First-principles data

| Crystal | Space group | Method | Result | lab value |
|---|---|---|---|---|
| CdI2-type magnesium chloride | - | r2SCAN+rVV10 | density ρ 2.39 g/cc; energy above the convex hull of competing phases -1445 meV per atom; cohesive energy per atom 3.71 eV per atom | MgCl2 (R-3m): density = 2.3 g/cm³ (298 K), cohesive energy = 246.88 kcal/mol (single crystal, atomization enthalpy at 298.15 K) |
| lithium nickel chromium oxide Li₃Ni₄CrO₈ | C2/m | DFT (r2SCAN) | density ρ 5.25 g/cc; energy above the convex hull of competing phases 9 meV per atom; cohesive energy per atom 4.78 eV per atom; N(EF) 0.18 per eV per atom | - |
| L12 TiRh₃ | - | DFT (r2SCAN) | density ρ 10.62 g/cc; energy above the convex hull of competing phases -58 meV per atom; cohesive energy per atom 5.92 eV per atom; N(EF) 0.83 per eV per atom | density = 10.51 g/cm³ |
| calcium yttrium copper silicide CaYCu₄Si₄ | P4/mmm | DFT (r2SCAN) | density ρ 5.22 g/cc; energy above the convex hull of competing phases -2 meV per atom; cohesive energy per atom 4.58 eV per atom; N(EF) 0.24 per eV per atom | - |
| NiAs-type platinum monobismuthide | - | DFT (r2SCAN) | density ρ 14.53 g/cc; energy above the convex hull of competing phases -56 meV per atom; N(EF) 0.45 per eV per atom | - |
| 1T-hafnium ditelluride | P3̄m1 | r2SCAN+rVV10 | density ρ 7.77 g/cc; energy above the convex hull of competing phases -124 meV per atom; cohesive energy per atom 4.87 eV per atom; N(EF) 0.13 per eV per atom | - |
| Ti₂SiN | P6₃/mmc | DFT (r2SCAN) | density ρ 4.68 g/cc; energy above the convex hull of competing phases 59 meV per atom; cohesive energy per atom 6.01 eV per atom; N(EF) 0.33 per eV per atom | - |
| Ni₂SbAsO₆ | P1̄ | r2SCAN+U+rVV10 | density ρ 6.29 g/cc; energy above the convex hull of competing phases 145 meV per atom | - |
| calcium iron oxide Ca₄Fe₉O₁₇ | P1 | r2SCAN+U+rVV10 | density ρ 4.44 g/cc; energy above the convex hull of competing phases 26 meV per atom; N(EF) 0.10 per eV per atom | - |
| DySbTe₃ | R3m | r2SCAN+rVV10 | density ρ 6.67 g/cc; energy above the convex hull of competing phases 28 meV per atom | - |
| hafnium vanadium oxide HfV₂O₆ | P4₂/mnm | r2SCAN+U | density ρ 6.49 g/cc; energy above the convex hull of competing phases 51 meV per atom | - |
| Hf-Pt-Zn compound HfPtZn | Cmcm | DFT (r2SCAN) | density ρ 14.27 g/cc; energy above the convex hull of competing phases -51 meV per atom; cohesive energy per atom 5.41 eV per atom; N(EF) 0.39 per eV per atom | - |